Measurements on Ag (Fm-3m) find a mean surface energy of 1.14 J/m² (crystal-vapour). PET-MAD-S 1.6 (machine-learned potential) predicts that the (11$\bar{2}$0) surface plane of 4H-silver (space group P6$_{3}$/mmc) (8.6 Å film) has a specific surface energy of 1.09 J/m².
HLE17 predicts that Ca2CuO3 (space group Immm) has a DOS within ~0.4 eV of E$_{F}$ of 0.134 states/eV per atom.
optB88-vdW gives the point defect Hf$_\text{Sc}$ (site 1 of 3) in Sc$_{5}$SiS$_{5}$ (space group C2/m) (1 in 20) a DOS within ~0.4 eV of E$_{F}$ of 0.250 states/eV per atom.
HSE06 gives the point defect Ti$_\text{Si}$ (q = 0) (next to 6 Mo) in Ti$_{2}$MoC$_{2}$Si (space group P$\bar{6}$m2) (48-atom cell, from the pure elements) (remark: doubtful: it includes the strain energy of another functional's geometry) a formation enthalpy of 0.00 eV.
GGA-PBEsol gives the point defect v$_\text{Ge}$ (q = 0) (site 2 of 7) in Ge$_{13}$C (space group I$\bar{4}$m2) (28-atom cell) a DOS within ~0.4 eV of E$_{F}$ of 0.211 states/eV per atom.
r²SCAN gives the point defect Lu$_\text{Mg}$ in post-perovskite magnesium metasilicate (1 in 6) a lattice constant a of 2.726 Å, a b-axis lattice constant of 9.338 Å, a c-axis length of 6.717 Å, a mean dopant-site bond length (CN = 8) of 2.286 Å and a volume change per atom of 5.473 %.
GGA-PBEsol predicts that the point defect N$_\text{C}$ (next to 3 Nb and 3 Ta) in VNb$_{2}$TaC$_{4}$ (space group R$\bar{3}$m) (1 in 16) has an energy of substitution of -1.13 eV.
OFR2 gives a neutral Cd vacancy in Be2CdZn2Se5 (space group R3m) (40-atom cell, from the pure elements) (remark: doubtful: it includes the strain energy of another functional's geometry) a formation enthalpy of 2.43 eV.
LAK gives the point defect Ni$_\text{Pt}$ (q = 0) in PtPdNi$_{2}$Si$_{2}$ (space group P4mm) (24-atom cell, from the pure elements) (remark: doubtful: it includes the strain energy of another functional's geometry) a formation enthalpy of 0.75 eV.
GGA-PBEsol gives the point defect v$_\text{Pt}$ (q = 0) in Ir$_{3}$PtGe$_{4}$ (space group Pm) (32-atom cell) a DOS within ~0.4 eV of E$_{F}$ of 0.368 states/eV per atom.
PET-OMAD-S (machine-learned potential) predicts that Ga$_{7}$N$_{3}$SbAs$_{3}$ (space group R3) has a G$_{VRH}$ of 50.90 GPa, a Hill-averaged Young's modulus of 129.2 GPa, an elastic stiffness c11 of 173.5 GPa, an elastic stiffness c12 of 54.38 GPa, an elastic stiffness c13 of 48.11 GPa and an elastic stiffness c33 of 191.0 GPa.
MACE-MPA-0 (machine-learned potential) predicts that the point defect v$_\text{Al}$ (q = 0) in NiAl$_{6}$ (space group R$\bar{3}$) (63-atom cell, Ni-rich) has a formation enthalpy of 0.22 eV.
GGA-PBEsol gives a (110) film of ZrAg4 (about 14 Å thick ({210} on the underlying cubic axes), with Zn for the outermost Ag) a mean distance to the closest neighbouring atom of 2.811 Å, a thickness between the outermost atoms of 12.56 Å and a substituent–host nearest-neighbor distance in the film of 2.741 Å.
SG4 gives the (100) surface of B5P2AsSb2 (space group C2) (7.7 Å film) a specific surface energy of 1.80 J/m².
r²SCAN gives Sr$_{2}$CuP$_{2}$O$_{8}$ (space group C2/m) (remark: not the ground state) a cell volume per atom of 14.2 Å3/atom.
vdW-DF2 predicts that the (10-10) surface of Ca2MgAg3 (space group P-3m1) (8.7 Å film) (remark: doubtful: it includes the strain energy of another functional's geometry) has a specific surface energy of 0.74 J/m².
HSE12s gives NiCu2 (space group P-3m1) a calculated band gap E$_{g}$ of 0.00 eV.
LDA predicts that the (010) surface plane of CuInGa$_{3}$ (space group P2$_{1}$/m) (7.8 Å film) has a DOS within ~0.2 eV of E$_{F}$ of 0.390 states/eV per atom.
r²SCAN gives the (110) surface plane of Mg$_{2}$SeTe (space group I$\bar{4}$2d) (13.1 Å film) a specific surface energy of 0.45 J/m².
r²SCAN predicts that Zr$_{4}$NiS$_{8}$ (space group C2/m) has a cell volume per atom of 20.3 Å3/atom.
PBEsol+D3 gives the (100) surface plane of Hg$_{3}$SeTe$_{2}$ (space group I$\bar{4}$m2) (9.1 Å film) a calculated lowest direct bandgap of 0.646 eV.
PET-OMat-S (machine-learned potential) predicts that Hg8N4ICl3 (space group P-3m1) has a G$_{VRH}$ of 13.00 GPa, a Hill-averaged Young's modulus of 35.63 GPa, an ω$_{max}$(Γ) of the simulation cell of 664.8 cm-1, a ν$_{VRH}$ of 0.370, a longitudinal wave speed c$_{L}$ in a polycrystal of 3.025 km s⁻¹ and an isotropic aggregate V$_{S}$ of 1.372 km s⁻¹.
r²SCAN predicts that Nb$_{4}$MnRuIr$_{6}$ (space group C2/m) has a ΔE$_{f}$ of -0.57 eV per atom.
SevenNet-l3i5 (machine-learned potential) gives NiInSn (space group F$\bar{4}$3m) a G$_{VRH}$ of 23.53 GPa, a Hill-averaged Young's modulus of 64.19 GPa, a NiSn$_{2}$–NiIn$_{2}$ mixing energy (Fm$\bar{3}$m endmembers as reference) of -44.32 meV per atom, a ν$_{VRH}$ of 0.364, a longitudinal wave speed c$_{L}$ in a polycrystal of 3.716 km s⁻¹ and an isotropic aggregate V$_{S}$ of 1.717 km s⁻¹.
HSE12s predicts that the point defect Ti$_\text{Ta}$ (q = 0) in Ti$_{5}$TaIr$_{2}$ (space group P$\bar{4}$m2) (32-atom cell) has a DOS within ~0.4 eV of E$_{F}$ of 0.848 states/eV per atom.
rMS-RPBEl gives S substituting for N in CrWCN (space group P3m1) (1 in 9) (remark: doubtful: it includes the strain energy of another functional's geometry) an energy of substitution of 1.71 eV.
GGA-PBEsol predicts that the (010) surface of MgVO3 (space group Cmcm) (20.3 Å film) has a largest atomic spin magnetic moment of 0.781 Bohr magnetons.
SOGGA predicts that the point defect v$_\text{Al}$ (q = 0) in Ta$_{3}$Ru$_{2}$Al (space group P4/mmm) (24-atom cell, from the pure elements) (remark: doubtful: it includes the strain energy of another functional's geometry) has a formation enthalpy of 3.25 eV.
HSE06 predicts that a (10$\bar{1}$0) thin film of Ti$_{3}$Ni$_{3}$GeSi$_{2}$ (about 10 Å thick (on the ordered crystal's own axes), with V for the outermost Si) has a net spin moment of 0.42 μ_B/atom.
r²SCAN gives the point defect Zn$_\text{Ti}$ (q = 0) in TiCoNiZn (space group F$\bar{4}$3m) (32-atom cell, from the pure elements) a formation enthalpy of 1.00 eV.
r2SCAN+rVV10 predicts that the point defect Mo$_\text{i}$ (q = 0) in W$_{2}$Mo$_{2}$STe$_{7}$ (space group P1) (24-atom cell, from the pure elements) has a formation enthalpy of 3.09 eV.
HSE06 gives the (11$\bar{2}$0) surface plane of RhAuSn$_{2}$ (space group P$\bar{3}$m1) (10.4 Å film) a DOS within ~0.2 eV of E$_{F}$ of 0.391 states/eV per atom.